First-principles data

α-cristobalite SiO$_2$(101) slab with single (Q3) silanols at a coverage of 4.9 nm⁻², C atom (in C9H23HfN3; bonded to H, N and C) of the adsorbed product of the step O-Hf(NEtMe)3* + H → O-Hf(NEtMe)2(NMeCHMe)* + H2 (earlier: Hf(NEtMe)4 binds at O-H and loses NEtMe as HNEtMe), surface coverage 0.61 nm⁻²
functional: HSE06 ΔSCF on r²SCAN+rVV10 geometries
remark: its lab check passed, but had no case like this; the product may have lower forms; about the mean of a spin-split line
C 1s XPS binding energy referred to the vacuum level of the surface before adsorption and calibrated to a single measured peak: 289.85 eV